ordered MgS0.5Se0.5 [Cm, No. 8], neutral vacant Se site (Va_Se) (site 2 of 3), 36 atoms per supercell
functional: r²SCAN
mean outward NN displacement Δr around the defect: -0.280 Å
maximum host-atom displacement: 0.345 Å

α-PbO2-type GeO2 [Pbcn], neutral O vacancy, 24-atom cell
functional: PBEsol
mean outward NN displacement Δr around the defect: -0.058 Å
maximum host-atom displacement: 0.385 Å

WGeSi [I4mm, No. 107], neutral Ge antisite on the Si site (Ge_Si), 27 atoms per supercell
functional: PBEsol
mean outward NN displacement Δr around the defect: 0.019 Å
maximum host-atom displacement: 0.023 Å

ordered PbS0.6Se0.4 [C2/m, No. 12], neutral vacant S site (Va_S) (site 1 of 2), 30 atoms per supercell
functional: r²SCAN
mean outward NN displacement Δr around the defect: -0.068 Å
maximum host-atom displacement: 0.083 Å